First-principles data

Crystal & Symmetry & System & Theory & Result \\
\hline
B1 HfN & - & - & WC & DOS within ~0.4 eV of E$_F$ 0.300 states/eV per atom \\
rock salt LaTe & - & - & WC & DOS within ~0.4 eV of E$_F$ 0.715 states/eV per atom \\
BiTi$_3$ & C2 & neutral Ti-site vacancy (11-fold site), supercell size: 32 atoms & DFT (r2SCAN) & DOS within ~0.4 eV of E$_F$ 1.040 states/eV per atom \\
Ga$_3$Pd$_2$Y$_2$ & C2/m & - & DFT (r2SCAN) & DOS within ~0.4 eV of E$_F$ 0.544 states/eV per atom \\
Ti$_2$CN & P$\bar{1}$ & neutral C-site vacancy (site 1 of 2), supercell size: 24 atoms & HISS & DOS within ~0.4 eV of E$_F$ 0.260 states/eV per atom \\
La4PtCu3 & Pmm2 & - & DFT (r2SCAN) & DOS within ~0.4 eV of E$_F$ 0.865 states/eV per atom; polycrystalline shear modulus in the Voigt-Reuss-Hill approximation 10.76 GPa; isotropic Young's modulus in the Voigt–Reuss–Hill (VRH) scheme 30.37 GPa; ν$_{VRH}$ 0.411; longitudinal acoustic velocity (polycrystalline average) 3.030 km s⁻¹; speed of sound (shear waves, polycrystal) 1.179 km s⁻¹ \\
Al$_2$Ir$_3$Ta & P4/mmm & Ni incorporated on the Al sublattice, 1/8 substitution & hybrid DFT (HSE06) & DOS within ~0.4 eV of E$_F$ 0.286 states/eV per atom; spin polarisation in the vicinity of the Fermi level 0.60 %; largest atomic spin magnetic moment 1.273 μB \\
CaW2B6 & Immm & Cl substituting for B (8-fold site), 1 in 18 & DFT (r2SCAN) & DOS within ~0.4 eV of E$_F$ 0.247 states/eV per atom \\
Al$_6$Ga$_3$Zn$_2$ & R$\bar{3}$m & neutral Ga-on-Zn antisite defect, supercell size: 44 atoms & TASK & DOS within ~0.4 eV of E$_F$ 0.302 states/eV per atom \\
Nb12PtSn3 & Pmmm & neutral Nb vacancy (site 5 of 5), 32-atom cell & hybrid DFT (HSE06) & DOS within ~0.4 eV of E$_F$ 0.748 states/eV per atom \\
Sr4In2Au6SnGe7 & I-42m & - & hybrid DFT (HSE06) & DOS within ~0.4 eV of E$_F$ 0.236 states/eV per atom; E$_{mix}$ (ref. Sr$_2$InAu$_3$Sn$_4$ and Sr$_2$InAu$_3$Ge$_4$, both P$\bar{4}$m2) -1.280 meV atom⁻¹ \\
CuGeAsS & R3m & - & r2SCAN-L & DOS within ~0.4 eV of E$_F$ 0.106 states/eV per atom \\